ThNiAl [P-62m, #189], (10-10) facet, 6.0 Å slab by rVV10 (remark: doubtful: it includes the strain energy of another functional's geometry) => surface energy 1.6 J m⁻²
AgCdInSe3 [Cm, #8], (010) facet, 10.7 Å slab by DFT (PBEsol) => surface energy 0.3 J m⁻²
Ba5Sr4Mg [P4/mmm, #123], (110) facet, 9.2 Å slab by DFT-LDA (remark: doubtful: it includes the strain energy of another functional's geometry) => surface energy 0.6 J m⁻²
GaAl4AsSb4 [Imm2, #44], (100) facet, 6.4 Å slab by PET-OMat-S (machine-learned potential) => surface energy 0.5 J m⁻²
Sr2Au2PAs [P-6m2], (11-20) surface, 4.4 Å film by MACE-MPA-0 (machine-learned potential) => surface energy 0.7 J m⁻²
InAl2Sb3 [C2], (100) surface, 20.0 Å film by hybrid DFT (HSE06) => surface energy 0.5 J m⁻²
MgSc4PtCu2 [R-3m, #166], (10-10) facet, 6.7 Å slab by HISS (remark: doubtful: it includes the strain energy of another functional's geometry) => surface energy 1.4 J m⁻²
K2NaBi [P63/mmc], (10-10) surface, 9.8 Å film by PET-OMAD-S (machine-learned potential) => surface energy 0.4 J m⁻²
Y5Bi4Te [I4/m], (100) surface, 9.8 Å film by DFT (PBEsol) => surface energy 0.8 J m⁻²
Co3Si [I4/mcm, #140], (101) facet, 4.0 Å slab by DFT (r2SCAN) (remark: doubtful) => surface energy 1.8 J m⁻²
AuAg5 [P4/mmm, #123], (110) facet, 4.1 Å slab by EAM (force field) => surface energy 1.0 J m⁻²
Pt6Cu5Sb [Immm, #71], (001) facet, 17.8 Å slab by DFT (r2SCAN) => surface energy 2.1 J m⁻²